DFT results

Compound, Symmetry, Functional, Remark, Piezoelectric coefficient e21 [C/m2], Piezoelectric coefficient e22 [C/m2], Piezoelectric coefficient e23 [C/m2], Piezoelectric coefficient e24 [C/m2], Piezoelectric coefficient e25 [C/m2], Piezoelectric coefficient e26 [C/m2]
triclinic V6O7F5, "P1, triclinic", r2SCAN+U and HSE06, signs depend on the cell's orientation, -0.06, -0.06, 0.02, -0.06, 0.12, 0.06